formula  space group  system  theory  remark  result
a-GaZnO (Ga:Zn = 2:1)  -  O atom (neighbours Ga at 1.82 Å (which has 4 O), Ga at 1.92 Å (5 O), Ga at 1.94 Å (4 O); 2.7 Å from the defect) at an O vacancy (charge 0; the missing O was bonded to 2 Ga and 1 Zn; nearest metals Zn at 1.5 Å, Ga at 1.6 Å, Ga at 1.8 Å, Ga at 3.1 Å and Ga at 3.3 Å), 1 eV broadening, energy scale calibrated to ZnO's measured peak  r²SCAN with a full core hole  not checked against measurements; a learned potential made the glass  peak cross-section of the O K-edge absorption (1st of 2 peaks) 1.27 Mb; peak cross-section of the O K-edge absorption (2nd of 2 peaks) 0.84 Mb
zinc-blende AlAs  -  carbon diffusing interstitially, path: the lowest for long-range travel, charge -2  r2SCAN meta-GGA  a rival form or path lies close; not checked against measurements  migration volume (positive if pressure raises the barrier) 5.7 Å³; slope of the migration barrier with tensile biaxial strain in the (001) plane (minimum over orientations) -31 meV/%; slope of the migration barrier with tensile biaxial strain in the (001) plane (maximum over orientations) -25 meV/%; slope of the migration barrier with tensile strain under uniaxial stress along [110] (minimum over orientations) -31 meV/%; slope of the migration barrier with tensile strain under uniaxial stress along [110] (maximum over orientations) 1 meV/%
corundum (Al2O3)  -  hydrogen in an interstitial position next to fluorine substituting for oxygen, net spin 1 μB at charge +3 and 0 μB at charge +2, in a metastable form at charge +3  r2SCAN meta-GGA  the pair isn't bound at some charges; one charge would lose its carrier to a band; this method missed its lab check  transition level above valence band (+3/+2) -0.49 eV; transition level below conduction band (+3/+2) 7.64 eV
Ti substituting for Rh at the coincidence interface of RhAl(110) with O-terminated α-quartz SiO2(0001)  -  substituting on the most compressed Rh site, one solute atom per 1.25 nm², matched at 10:6 surface cells, rotated by 0°, SiO2 strained by 0.9% and -1.1%  r2SCAN meta-GGA  not checked against measurements; an idealized interface, with no sites tried inside the SiO2; the partner has distorted  segregation energy from a substitutional site in bulk RhAl (negative if bound) -1.22 eV
three-coordinated Si defect (2 × N, 1 × O neighbors) near the interface of Si(001) with Si4O5N2  -  1.9 Å into the amorphous Si4O5N2 from interface 1, total charge 0, reaction: Si• + H2S → Si-SH + H  HSE06 hybrid DFT  one path at one site in one model; not checked against measurements  energy of the initial state relative to the neutral dangling bond alone and H2S in the gas 0.08 eV; energy of the transition state relative to the neutral dangling bond alone and H2S in the gas 0.72 eV; energy of the final state relative to the neutral dangling bond alone and H2S in the gas 0.69 eV
wurtzite AlN  #186  scandium substituting for aluminum next to hafnium substituting for aluminum, charge 0, spin 1/2, about C1 symmetry, nucleus: Hf with 4 N at 2.02 to 2.09 Å, part of the defect, 3.02 Å from the atom with the most spin  PBEsol on HSE06 geometries  hardly checked against measurements for such a metal; the isotropic part lacks core polarization  isotropic ¹⁷⁷Hf hyperfine coupling a 71.4 MHz; axial ¹⁷⁷Hf hyperfine coupling b (A∥ = a + 2b) 23.0 MHz
vapor-phase protonolysis of Al(CH3CH(CH3)O)(CH3)2 with CH3CH2OH, yielding Al(CH3CH2O)(CH3)2 + CH3CH(CH3)OH  -  -  r²SCAN-D4//ωB97X-D3(BJ)  the same calculation in ωB97M-V missed its lab check on activation energies; the saddle lies below the separated products  activation enthalpy at 298 K (from separated reactants, singlet path) -77.6 kJ/mol
the aqueous cleavage of the Si-Ge bond of Si(SiH3)2(OH)-GeH3 (a cluster model of SiGe) by OH⁻  -  3 further explicit waters, etchant at 1 mol/L, associative path  ωB97M-V/SMD//B3LYP-D4  this method missed its lab check; the change with temperature is unreliable; ωB97M-V's barriers for Ge and SiGe are far above those from measured etch rates  Gibbs energy barrier at 80 °C (largest rise from the reactants or any minimum reached first) 50.0 kJ/mol; log10 of the Eyring rate per bond in s⁻¹ (80 °C, 1 mol/L of etchant) 5.5
bare (111)-oriented silver surface  -  ordered monolayer of the alkyne C14H26 (R-C≡CH → RCC* + ½ H2, R = dodecyl), 3.97 molecules per nm², 2 per cell  rev-vdW-DF2  this kind of calculation missed its lab check; such tilts were far too large  mean tilt of the tails from the surface normal 47 degrees
reaction TiCpCl3(g) + 3 Al(C2H5)3(g) → TiAl(s) + AlCp(g) + AlCl3(g) + 9 C2H4(g) + 9/2 H2(g)  -  -  CCSD(T) with measured sublimation enthalpies and rev-vdW-DF2's formation energy of the solid  -  reaction enthalpy at 298 K 8.19 eV
a-In–Ga–Zn–O with cation ratio In:Ga:Zn = 4:1:1  -  O atom (bonded to 2 In, 1 Ga and 1 Zn; 2.66 Å from the defect) at interstitial H (charge +1; as a hydroxyl; nearest metals Zn at 2.4 Å, Zn at 2.5 Å, In at 2.6 Å, Ga at 2.6 Å and Ga at 2.8 Å)  HSE06 on r²SCAN geometries  such values missed their lab check; a learned potential made the glass  quadrupole coupling C_Q of ¹⁷O 2.74 MHz
InGaZnO4 (amorphous, low density, 4.75 g/cm³)  -  Zn atom (neighbours O at 1.85, 1.88 and 1.89 Å; nearest metal Zn at 2.73 Å; 2.55 Å from the defect) at an O vacancy with two H 3.0 Å away (charge +1; as H2; the missing O was bonded to 1 Ga and 2 Zn; the metals nearest to the vacant site are Ga at 1.8 Å, Zn at 2.6 Å, Zn at 2.8 Å, In at 3.1 Å and Ga at 3.7 Å)  HSE06 on r²SCAN geometries  not checked against measurements; a learned potential made the glass; the structure isn't a minimum in HSE06; the isotropic part lacks core polarization; this form is never the stable one in HSE06  isotropic ⁶⁷Zn hyperfine coupling -0.3 MHz; principal ⁶⁷Zn hyperfine value (smallest in size) -0.7 MHz; principal ⁶⁷Zn hyperfine value (middle in size) 2.2 MHz; principal ⁶⁷Zn hyperfine value (largest in size) -2.4 MHz
Ru(EtCp)2 adsorbed on Al-terminated RuAl(100) precovered with 22.3 Ru per nm²  -  1.61 nm² cell  RPBE//rev-vdW-DF2  the same calculation in rev-vdW-DF2 missed its lab check on clean surfaces; an adsorbate's ring lies on the surface, and has nearly left its metal; it may split as it lands; the search may have missed a lower arrangement of the layer; it binds differently on the clean surface  change in adsorption energy from the clean surface (positive if weaker) -2.32 eV
W-doped Zn2SnO4 (P4122), 25% W_Sn, 3.1×10²¹ cm⁻³  -  periodic array of neutral dopants, at the undoped r2SCAN lattice, no spin-orbit coupling  r2SCAN meta-GGA  not checked against measurements; dopant states pin the Fermi level, so the carrier count is an estimate  shift of the valence band edge on doping (aligned at the host's cores) -0.046 eV; spectral weight kept by the valence band edge 96 %; share of the valence band edge on W 0.4 %; spin splitting of the valence band edge (minority minus majority) 0.025 eV; shift of the conduction band edge on doping (aligned at the host's cores) 0.203 eV; spectral weight kept by the conduction band edge 75 %
a-In–Ga–Zn–O with cation ratio In:Ga:Zn = 1:1:4  -  Zn atom (bonded to 4 O; to 5 O without the defect; 2.56 Å from the defect) at an O vacancy (charge +2; the missing O was bonded to 1 In, 1 Ga and 2 Zn; nearest metals Zn at 2.6 Å, In at 2.6 Å, Ga at 2.7 Å, Zn at 2.8 Å and Ga at 3.2 Å)  HSE06 on r²SCAN geometries  such values missed their lab check; a learned potential made the glass  quadrupole coupling C_Q of ⁶⁷Zn 29.4 MHz
4H-SiC  -  nitrogen in an interstitial position next to sulfur substituting for carbon, on the hexagonal site of C, net spin 0 μB at charge +1 and 1 μB at charge 0, in a metastable form at charge 0  HSE06 + one-dimensional multiphonon theory  one charge is never the lowest (negative U); from an extrapolated curve; near or past the s-wave limit, so it only shows fast capture; such values missed their lab check badly, and real capture can be far faster  direct multiphonon capture cross-section at 300 K (electron capture at charge +1) 2.7e-13 cm²; direct multiphonon capture cross-section at 150 K (electron capture at charge +1) 5.7e-13 cm²; direct multiphonon capture cross-section at 450 K (electron capture at charge +1) 1.7e-13 cm²; direct multiphonon capture coefficient at 300 K (electron capture at charge +1) 5.4e-06 cm³/s; activation energy of the capture cross-section near 300 K (electron capture at charge +1) -0.03 eV
bare Re(0001)  -  ordered monolayer of the thiol C6H6S (R-SH → RS* + ½ H2, R = phenyl), 4.36 molecules per nm², 2 per cell  BEEF-vdW on rev-vdW-DF2 geometries  this kind of calculation missed its lab check; such changes were mostly too negative  change in work function on coating -1.56 eV
adsorbate-free β-Si3N4(10-10)  -  C atom (in CH3; bonded to 3 H, and to Si of the surface; one of 2 alike) of reacted InMe3 (split into CH3In (on N) and 2 × CH3 (on Si)), coverage 0.76 per nm²  HSE06 ΔSCF on r²SCAN+rVV10 geometries  not checked against measurements; other products may be lower  core-level C 1s binding-energy shift (relative to C bonded to 3 H and In in gaseous InMe3) 1.00 eV
InSb (F-43m) with Sn on 3.12% of the Sb sites (4.5×10²⁰ cm⁻³)  -  periodic array of neutral dopants, at the undoped r2SCAN+rVV10 lattice, no spin-orbit coupling  r2SCAN meta-GGA  the same calculation in HSE06 missed its lab check  rise of the absorption edge (undoped host with as many holes in rigid bands) 0.404 eV; optical effective mass (undoped host with as many holes in rigid bands) 0.375 m_e; unscreened plasma energy (undoped host with as many holes in rigid bands) 1.29 eV
surface reaction CH2CHNH2_ads → CHCHNH2_ads + H_ads on NiSi(010) terminated by both Ni and Si atoms (axis convention b < a < c)  -  -  harmonic transition-state theory on rev-vdW-DF2  this method missed its lab check on barriers  log10 of the forward rate constant in s⁻¹ (200 °C) -1.6; log10 of the forward rate constant in s⁻¹ (300 °C) 1.0; log10 of the forward rate constant in s⁻¹ (400 °C) 2.9; log10 of the backward rate constant in s⁻¹ (300 °C, per site at unit coverages) 5.1; log10 of the reaction probability per collision from the gas (300 °C) 0.0
H2SO5-induced Ge–Ge bond oxidation in a Ge(GeH3)2(OH)-GeH3 cluster modeling elemental Ge under aqueous conditions  -  3 further explicit waters, etchant at 1 mol/L, its parts already together, one-step oxidation  ωB97M-V/C-PCM//B3LYP-D4  this method missed its lab check  Gibbs energy of the reactant complex relative to the separated reactants (25 °C) 8.5 kJ/mol; Gibbs energy of the product complex relative to the separated reactants (25 °C) -373.0 kJ/mol
3-layer stack of α-In2Se3-type Ga2Se3 (fourfold side down) in AbBcA BcCaB CaAbC stacking  -  sites lettered from the bottom, anions in capitals  rev-vdW-DF2 with spin-orbit coupling  not checked against measurements; rough, as the gap is nearly or fully closed  share of the conduction band minimum on layer 2 from the bottom 1 %; share of the conduction band minimum on layer 3 from the bottom 96 %
Si-H bond cleavage in SiH(GeH3)2-H (SiGe cluster model) by aqueous NH2O⁻  -  3 further explicit waters, etchant at 1 mol/L, associative path  ωB97M-V/SMD//B3LYP-D4  this method missed its lab check  electronic energy of the reactant complex relative to the separated reactants -29.9 kJ/mol; electronic energy of the intermediate relative to the separated reactants (adduct) -52.0 kJ/mol; electronic energy of the second transition state relative to the separated reactants (Si-H breaks and 2 H transfers) 24.2 kJ/mol; electronic energy of the product complex relative to the separated reactants -94.9 kJ/mol
O vacancy near the interface of nitrided SiO2 on 4H-SiC(11-20)  -  5.3 Å into the amorphous SiO2 from interface 1, at a site bonded to 2 Si  HSE06 hybrid DFT  one site in one model; one charge is only metastable; this method missed its lab check; includes rebonding  mass-weighted displacement ΔQ between the charge states (+2/0) 11.6 amu^½ Å
the gas-phase ligand exchange Al(C2H5)(CH3)2 + Zn(C2H5)2 → Al(C2H5)2(CH3) + Zn(C2H5)(CH3)  -  -  PBE0-D3(BJ) on a saddle from the learned potential OrbMol-v2  not checked against measurements; DFT didn't confirm this saddle  transition-state electronic energy relative to the separated reactants (singlet path) -62.0 kJ/mol
reaction NiCp(NO)* → Ni(cyclo[CCHCHCHCH])(NO)* + H* on Ni-terminated δ-Ni2Si(100) (axes b < a < c) precovered with 22.9 Ni per nm²  -  1.05 nm² cell  harmonic transition-state theory on r²SCAN+rVV10//rev-vdW-DF2  the same calculation in rev-vdW-DF2 missed its lab check on clean surfaces' barriers; may include the slab's own magnetism; the program warned about an electronic state; may be too fast, as any rise to the separated fragments isn't counted  log10 of the forward rate constant in s⁻¹ (200 °C) 5.0; log10 of the forward rate constant in s⁻¹ (300 °C) 6.5; log10 of the forward rate constant in s⁻¹ (400 °C) 7.5; log10 of the reaction probability per collision from the gas (300 °C) 0.0
orthorhombic IrSi  #62  vacancy-mediated lithium diffusion, on Si's site, paired with a vacancy of Si, axes b < a < c  r2SCAN meta-GGA  not checked against measurements; activation energies built on it missed their lab check  migration barrier (along [010]) 0.83 eV; upper bound on the migration barrier (in all three dimensions) 1.64 eV; top of the highest hop in which the guest moves (above the lowest guest-vacancy pair) 0.17 eV
bare (0001)-oriented titanium surface  -  ordered monolayer of the carboxylic acid C11H5F17O2 (R-COOH → RCOO* + ½ H2, R = 1H,1H,2H,2H-perfluorodecyl)  r²SCAN+rVV10 on rev-vdW-DF2 geometries  not checked against measurements; r2SCAN+rVV10's magnetism here may be an artefact; a small difference, which magnifies errors; at one density or more, a carboxylate has bent over, and binds through its carbon too; at one density or more, without spin, though the layer may be magnetic  reaction energy per added molecule (on going from 2.25 to 2.69 per nm², negative if favourable) -6.3 eV; reaction energy per added molecule (on going from 2.69 to 3.37 per nm², negative if favourable) -6.3 eV
tetragonal ordered Ga0.5Al0.5Sb  #115  silver substituting for gallium, an ordered alloy  r²SCAN+rVV10  -  distance from the Ag atom to its nearest neighbour, Sb (charge 0) 2.67 Å; displacement of the Ag atom from the lattice site (charge 0) 0.02 Å; distance from the Ag atom to its nearest neighbour, Sb (charge -1) 2.67 Å; displacement of the Ag atom from the lattice site (charge -1) 0.01 Å; distance from the Ag atom to its nearest neighbour, Sb (charge -2) 2.67 Å; displacement of the Ag atom from the lattice site (charge -2) 0.02 Å
hydroxylated m-ZrO2(-111) slab with 4.5 bridge-bonded OH per nm² of surface  -  O atom (bonded to H and O, and to Zr of the surface; donating an H bond to O) of intact adsorbed H2O2, coverage 0.75 per nm²  r²SCAN ΔSCF on r²SCAN+rVV10 geometries  not checked against measurements; at best metastable, as a reacted form is lower; a bond of the surface opens  initial-state part of the O 1s shift (relative to O bonded to H and O in gaseous H2O2) -0.31 eV
rupture of the Si–N linkage upon HF2⁻ attack on Si(OH)3–NHSiH3 (a molecular model of silicon nitride) in aqueous media  -  2 further explicit waters, etchant at 1 mol/L, associative path  ωB97M-V/SMD//B3LYP-D4  this method missed its lab check; the change with temperature is unreliable; ωB97M-V's Si-N barriers are far below those from measured etch rates  Gibbs energy barrier at 80 °C (largest rise from the reactants or any minimum reached first) 65.2 kJ/mol; log10 of the Eyring rate per bond in s⁻¹ (80 °C, 1 mol/L of etchant) 3.2
a-In–Ga–Zn–O with cation ratio In:Ga:Zn = 1:4:1  -  Zn atom (bonded to 4 O; 3.13 Å from the defect) at an O vacancy holding one H (charge +1; as H on metal; the missing O was bonded to 1 In, 1 Ga and 1 Zn; nearest metals Ga at 2.1 Å, Zn at 2.1 Å, In at 2.7 Å, Ga at 2.7 Å and Zn at 3.1 Å)  r2SCAN meta-GGA  not checked against measurements; a learned potential made the glass; without the cell's charged background, about 0.2 eV higher per unit of positive charge; with the core hole its sign may differ  initial-state Zn 1s binding-energy shift (relative to its element's mean in the defect-free film) -0.34 eV; initial-state Zn 1s binding-energy shift (relative to the same atom without the defect) -0.39 eV